DFT results

[DFT (r2SCAN)] Ca5Ag2Sn [I4/mcm]: hyperbolic spectral bandwidth Δ(ħω) = 0.00 eV, average interband ε₂ between 800 and 2500 nm = 33
[DFT (r2SCAN)] Sr₂Au₃ZnGe₄ [P4̄m2]: hyperbolic spectral bandwidth Δ(ħω) = 0.00 eV, average interband ε₂ between 800 and 2500 nm = 32
[DFT (r2SCAN)] La2Ni3AgGa4 [P-4m2]: hyperbolic spectral bandwidth Δ(ħω) = 0.00 eV, average interband ε₂ between 800 and 2500 nm = 38
[DFT (r2SCAN)] ErZnAl [P6₃/mmc]: hyperbolic spectral bandwidth Δ(ħω) = 0.00 eV, average interband ε₂ between 800 and 2500 nm = 20
[DFT (r2SCAN)] La₆YIn₂ [C2/m]: hyperbolic spectral bandwidth Δ(ħω) = 0.00 eV, average interband ε₂ between 800 and 2500 nm = 55
[DFT (r2SCAN)] Y₃Pt₄Ga₄ [Immm]: hyperbolic spectral bandwidth Δ(ħω) = 0.00 eV, average interband ε₂ between 800 and 2500 nm = 40
[DFT (r2SCAN)] Ba₃Au₃Zn₈ [Immm]: hyperbolic spectral bandwidth Δ(ħω) = 0.00 eV, average interband ε₂ between 800 and 2500 nm = 31
[DFT (r2SCAN)] Ca₄PtAg₂ [R3̄m]: hyperbolic spectral bandwidth Δ(ħω) = 0.00 eV, average interband ε₂ between 800 and 2500 nm = 45
[DFT (r2SCAN)] ZrTi4 [I4/m]: hyperbolic spectral bandwidth Δ(ħω) = 0.00 eV, average interband ε₂ between 800 and 2500 nm = 43
[DFT (r2SCAN)] Mn₂CuSb₃ [P4̄m2]: hyperbolic spectral bandwidth Δ(ħω) = 0.00 eV, average interband ε₂ between 800 and 2500 nm = 50
[DFT (r2SCAN)] Ga₇Al₃ [C2/m]: hyperbolic spectral bandwidth Δ(ħω) = 0.00 eV, average interband ε₂ between 800 and 2500 nm = 84
[DFT (r2SCAN)] ScPdSn₂ [I4/mmm]: hyperbolic spectral bandwidth Δ(ħω) = 0.00 eV, average interband ε₂ between 800 and 2500 nm = 49
[DFT (r2SCAN)] CaIrN [P4₂/mmc]: hyperbolic spectral bandwidth Δ(ħω) = 0.35 eV, average interband ε₂ between 800 and 2500 nm = 16
[DFT (r2SCAN)] Ba₃Ag₃In [Cmcm]: hyperbolic spectral bandwidth Δ(ħω) = 0.00 eV, average interband ε₂ between 800 and 2500 nm = 35
[DFT (r2SCAN)] SrNiSn4 [Cmcm]: hyperbolic spectral bandwidth Δ(ħω) = 0.00 eV, average interband ε₂ between 800 and 2500 nm = 54
[DFT (r2SCAN)] LaCu₈Al₄ [I4/mmm]: hyperbolic spectral bandwidth Δ(ħω) = 0.00 eV, average interband ε₂ between 800 and 2500 nm = 50